compound; symmetry; system; measured; method; remark; computed Eg (direct) [eV]
GeSi5; No. 44; under an applied pressure of 2 GPa; -; GFN1-xTB (tight binding); -; 0.745
CuAsCl4; No. 12; -; -; LDA; -; 0.325
AlB7P8; No. 44; -; -; optB88-vdW; doubtful: the gap is so narrow that the bands may be crossed or inverted; 0.079
GaAlAsSb; R3m; -; -; HSE06@PBE; -; 0.818
zinc-blende ZnS; F-43m; -; band gap = 3.68 eV (cubic, 298 K); GW (G0W0@PBE); -; 3.374
Sb2S3; No. 12; -4.5% axial strain in the [100] direction; unstrained Sb2S3 (Pnma): smallest direct gap = 1.72 eV (single crystal, optical absorption); GW (G0W0@PBE); -; 1.212
PbCd2F6; No. 139; -; -; LDA; -; 3.128
LiBiO2; No. 166; -; -; PBE; -; 1.441